- L12 VPt₃, -1% uniaxial strain along [111]: PET-OMat-S (machine-learned potential) energy relative to the unstrained cell 1.474 meV/atom, uniaxial stress, positive in tension -3.191 GPa
- CoRh₂Zn (space group Cmmm, No. 65), on the lattice of IrRh2Zn: PBEsol magnetic moment 0.5 μB/atom
- LuScO2BrCl (space group Pmm2): r²SCAN+D3(BJ) volume 20 Å³/atom
- CdHgZn₂S₄ (space group P-42m, No. 111): r2SCAN volume 22 Å³/atom
- Cd₃ZnS₄ (space group P-43m, No. 215), at 1.5 GPa: B3LYP calculated band gap 2.7 eV
- NiAu₂In (space group P4/mmm, No. 123): HSE06 (remark: without LO-TO splitting) highest zone-center phonon 176 cm-1
- Zn2SeTe (space group P-4m2), +1.5% uniaxial strain along [001]: CHGNet 0.3.0 (machine-learned potential) volume 27 Å³/atom
- Sn3Pb3C4Ge2 (space group Cm): PET-MAD-S 1.6 (machine-learned potential) transverse speed of sound in a polycrystal 2.332 km/s, elastic Debye temperature 280.2 K